A Ga atom (bonded to 5 O; 3.51 Å from the defect) at an O vacancy holding two H (charge 0; as two H on metals; the missing O was bonded to 3 In and 1 Zn; nearest metals In at 2.1 Å, In at 2.3 Å, Zn at 2.3 Å, In at 2.4 Å and Zn at 2.9 Å) in amorphous InGaZnO4 was studied in LAK on r2SCAN geometries (remark: such values missed their lab check; a learned potential made the glass; includes a lasting rearrangement of the glass), where its quadrupole coupling C_Q of ⁷¹Ga equals -19.3 MHz. Within r2SCAN, a Ga atom (bonded to 4 O; 3.63 Å from the defect) at an O vacancy holding two H (charge 0; as two H on metals; the missing O was bonded to 3 In and 1 Zn; nearest metals In at 2.0 Å, In at 2.2 Å, In at 2.3 Å, Zn at 3.1 Å and Ga at 3.6 Å) in In-Ga-Zn oxide (amorphous, 2:1:1 metal atomic ratio) (remark: such values missed their lab check; a learned potential made the glass) is found to have a quadrupole coupling C_Q of ⁷¹Ga of 18.3 MHz and a field-gradient asymmetry η of 0.17. Within r2SCAN, a Ga atom (bonded to 5 O; 3.42 Å from the defect) at interstitial H (charge -1; as H on metal; nearest metals Ga at 1.7 Å, Ga at 1.8 Å, Ga at 2.6 Å, Ga at 3.2 Å and Ga at 3.4 Å) in a-Ga$_2$O$_3$ (remark: such values missed their lab check; a learned potential made the glass; usually not the lowest form at this charge; the sign means little, as η is near 1) is found to have a quadrupole coupling C_Q of ⁷¹Ga of 13.5 MHz and a field-gradient asymmetry η of 0.90. A Ga atom (bonded to 4 O; 3.54 Å from the defect) at interstitial H (charge +1; as a hydroxyl; nearest metals Ga at 2.4 Å, Ga at 2.5 Å, Ga at 2.5 Å, Zn at 2.6 Å and Zn at 2.7 Å) in amorphous Ga-Zn oxide (Ga:Zn = 1:1) was studied in HSE06 on r2SCAN geometries (remark: such values missed their lab check; a learned potential made the glass), where its quadrupole coupling C_Q of ⁷¹Ga equals -11.7 MHz. Within HSE06 on r2SCAN geometries, a Ga atom (bonded to 4 O; 3.89 Å from the defect) at interstitial H (charge +1; as a hydroxyl; nearest metals Ga at 2.3 Å, Ga at 2.4 Å, Ga at 2.5 Å, Ga at 2.8 Å and Ga at 3.4 Å) in amorphous In-Ga-O with In:Ga = 1:5 (remark: such values missed their lab check; a learned potential made the glass; includes a lasting rearrangement of the glass) is found to have a quadrupole coupling C_Q of ⁷¹Ga of 10.8 MHz. A Ga atom (bonded to 4 O; 3.77 Å from the defect) at an O vacancy holding one H (charge -1; as H on metal; the missing O was bonded to 2 Ga and 2 Zn; nearest metals Ga at 1.4 Å, Ga at 1.7 Å, Ga at 2.1 Å, Ga at 3.0 Å and Ga at 3.6 Å) in amorphous Ga-Zn-O with Ga:Zn = 5:1 was studied in r2SCAN (remark: such values missed their lab check; a learned potential made the glass; metals trap two of the electrons, and in HSE06 such forms are almost never as stable as charge +1), where its quadrupole coupling C_Q of ⁷¹Ga equals 14.6 MHz and its field-gradient asymmetry η equals 0.38. A Ga atom (neighbours O at 1.85, 1.87 and 1.88 Å; H at 1.61 Å; nearest metal Zn at 2.85 Å; 1.61 Å from the defect) at an O vacancy holding one H (charge -1; as H on metal; the missing O was bonded to 1 Ga and 2 Zn; nearest metals Zn at 1.6 Å, Zn at 1.9 Å, Ga at 2.0 Å, Zn at 2.9 Å and Ga at 3.3 Å) in In-Ga-Zn oxide (amorphous, 1:1:2 metal atomic ratio) was studied in HSE06 on r2SCAN geometries (remark: such values missed their lab check; a learned potential made the glass; it may ionize in a larger cell; metals trap two of the electrons, and in HSE06 such forms are almost never as stable as charge +1), where its quadrupole coupling C_Q of ⁷¹Ga equals -3.8 MHz and its field-gradient asymmetry η equals 0.55. Within LAK on r2SCAN geometries, a Ga atom (bonded to 4 O at 1.82 to 1.90 Å) (the lower in coupling of 2 such) in amorphous In-Ga-Zn oxide (In:Ga:Zn = 2:3:1) (defect-free, quenched sample 1) (remark: such values missed their lab check; a learned potential made the glass) is found to have a quadrupole coupling C_Q of ⁷¹Ga of 11.5 MHz. A Ga atom (bonded to 4 O; 3.48 Å from the defect) at interstitial H (charge -1; as a hydroxyl; nearest metals In at 2.4 Å, Zn at 2.5 Å, In at 2.6 Å, Zn at 2.6 Å and Ga at 3.5 Å) in In-Ga-Zn oxide (amorphous, 1:1:4 metal atomic ratio) was studied in LAK on r2SCAN geometries (remark: such values missed their lab check; a learned potential made the glass; it may ionize in a larger cell; metals trap two of the electrons, and in HSE06 such forms are almost never as stable as charge +1; the sign means little, as η is near 1), where its quadrupole coupling C_Q of ⁷¹Ga equals 16.9 MHz. A Ga atom (bonded to 4 O; 3.89 Å from the defect) at an O vacancy holding one H (charge +1; as H on metal; the missing O was bonded to 3 Ga; nearest metals Ga at 1.7 Å, Ga at 2.0 Å, Ga at 2.2 Å, Ga at 3.5 Å and Ga at 3.5 Å) in In-Ga-Zn oxide (amorphous, 1:3:2 metal atomic ratio) was studied in HSE06 on r2SCAN geometries (remark: such values missed their lab check; a learned potential made the glass), where its quadrupole coupling C_Q of ⁷¹Ga equals 33.7 MHz. Within HSE06 on r2SCAN geometries, a Ga atom (bonded to 4 O at 1.82 to 1.92 Å) in In-Ga-Zn oxide (amorphous, 4:2:3 metal atomic ratio) (quenched sample no. 4, free of defects) (remark: such values missed their lab check; a learned potential made the glass) is found to have a quadrupole coupling C_Q of ⁷¹Ga of -21.3 MHz. Within r2SCAN, a Ga atom (bonded to 4 O at 1.83 to 1.86 Å) in In-Ga-Zn oxide (amorphous, 3:1:2 metal atomic ratio) (quenched sample no. 1, free of defects) (remark: such values missed their lab check; a learned potential made the glass) is found to have a quadrupole coupling C_Q of ⁷¹Ga of -11.0 MHz and a field-gradient asymmetry η of 0.50. A Ga atom (bonded to 4 O; 3.97 Å from the defect) at interstitial H (charge +1; as a hydroxyl; nearest metals Zn at 2.4 Å, Zn at 2.5 Å, Zn at 2.5 Å, Zn at 2.6 Å and Zn at 2.6 Å) in amorphous Ga-Zn oxide (Ga:Zn = 1:5) was studied in r2SCAN (remark: such values missed their lab check; a learned potential made the glass), where its quadrupole coupling C_Q of ⁷¹Ga equals -12.1 MHz and its field-gradient asymmetry η equals 0.85. Within r2SCAN, a Ga atom (bonded to 4 O at 1.80 to 1.88 Å) in amorphous In-Ga oxide (In:Ga = 1:1) (defect-free, quenched sample 4) (remark: such values missed their lab check; a learned potential made the glass) is found to have a quadrupole coupling C_Q of ⁷¹Ga of 8.3 MHz and a field-gradient asymmetry η of 0.71. Within r2SCAN, a Ga atom (bonded to 4 O at 1.81 to 1.90 Å) (the higher in coupling of 2 such) in amorphous Ga-Zn-O with Ga:Zn = 2:1 (quenched sample no. 1, free of defects) (remark: such values missed their lab check; a learned potential made the glass) is found to have a quadrupole coupling C_Q of ⁷¹Ga of 17.6 MHz and a field-gradient asymmetry η of 0.86. A Ga atom (bonded to 4 O at 1.81 to 1.89 Å) (the higher in coupling of 2 such) in amorphous In-Ga-O with In:Ga = 3:1 (quenched sample no. 1, free of defects) was studied in HSE06 on r2SCAN geometries (remark: such values missed their lab check; a learned potential made the glass), where its quadrupole coupling C_Q of ⁷¹Ga equals 19.6 MHz. Within r2SCAN, a Ga atom (with a share of the trapped electrons; neighbours O at 1.86, 1.87 and 1.90 Å; nearest metal Ga at 2.42 Å; 2.09 Å from the defect) at an O vacancy (charge 0; the missing O was bonded to 4 Ga; nearest metals Ga at 1.8 Å, Ga at 2.1 Å, Ga at 2.3 Å, Ga at 2.3 Å and Ga at 3.2 Å) in amorphous In-Ga-O with In:Ga = 1:2 (remark: such values missed their lab check; a learned potential made the glass) is found to have a quadrupole coupling C_Q of ⁷¹Ga of 9.4 MHz and a field-gradient asymmetry η of 0.20. A Ga atom (bonded to 4 O; 3.88 Å from the defect) at interstitial H (charge -1; as a hydroxyl; nearest metals Ga at 2.3 Å, Zn at 2.4 Å, Zn at 2.7 Å, Zn at 2.8 Å and In at 3.0 Å) in amorphous In-Ga-Zn oxide (In:Ga:Zn = 1:3:6) was studied in LAK on r2SCAN geometries (remark: such values missed their lab check; a learned potential made the glass; metals trap two of the electrons, and in HSE06 such forms are almost never as stable as charge +1), where its quadrupole coupling C_Q of ⁷¹Ga equals 24.8 MHz. A Ga atom (bonded to 5 O; 3.52 Å from the defect) at an O vacancy holding one H (charge -1; as H on metal; the missing O was bonded to 1 In, 1 Ga and 1 Zn; nearest metals Ga at 1.9 Å, Zn at 1.9 Å, In at 2.2 Å, In at 3.5 Å and Ga at 3.5 Å) in In-Ga-Zn oxide (amorphous, 2:1:2 metal atomic ratio) was studied in LAK on r2SCAN geometries (remark: such values missed their lab check; a learned potential made the glass; it may ionize in a larger cell; metals trap two of the electrons, and in HSE06 such forms are almost never as stable as charge +1), where its quadrupole coupling C_Q of ⁷¹Ga equals 11.6 MHz. A Ga atom (bonded to 5 O at 1.89 to 2.01 Å) in In-Ga-Zn oxide (amorphous, 1:4:1 metal atomic ratio) (quenched sample no. 2, free of defects) was studied in LAK on r2SCAN geometries (remark: such values missed their lab check; a learned potential made the glass), where its quadrupole coupling C_Q of ⁷¹Ga equals -18.0 MHz. A Ga atom (bonded to 5 O; 2.99 Å from the defect) at interstitial H (charge +1; as a hydroxyl; nearest metals Zn at 2.6 Å, In at 2.8 Å, Zn at 2.8 Å, In at 2.9 Å and Ga at 3.0 Å) in In-Ga-Zn oxide (amorphous, 5:1:3 metal atomic ratio) was studied in HSE06 on r2SCAN geometries (remark: such values missed their lab check; a learned potential made the glass; includes a lasting rearrangement of the glass), where its quadrupole coupling C_Q of ⁷¹Ga equals 16.6 MHz. A Ga atom (bonded to 4 O; 3.77 Å from the defect) at interstitial H (charge -1; as H on metal; nearest metals Zn at 1.7 Å, In at 2.0 Å, Zn at 3.0 Å, In at 3.0 Å and Zn at 3.5 Å) in amorphous In-Ga-Zn oxide (In:Ga:Zn = 2:1:3) was studied in LAK on r2SCAN geometries (remark: such values missed their lab check; a learned potential made the glass; usually not the lowest form at this charge), where its quadrupole coupling C_Q of ⁷¹Ga equals -9.4 MHz. Within r2SCAN, a Ga atom (bonded to 4 O; 3.28 Å from the defect) at interstitial H (charge +1; as a hydroxyl; nearest metals Ga at 2.2 Å, Ga at 2.5 Å, Ga at 2.7 Å, In at 2.8 Å and Ga at 3.3 Å) in In-Ga-Zn oxide (amorphous, 2:2:1 metal atomic ratio) (remark: such values missed their lab check; a learned potential made the glass) is found to have a quadrupole coupling C_Q of ⁷¹Ga of -12.3 MHz and a field-gradient asymmetry η of 0.59.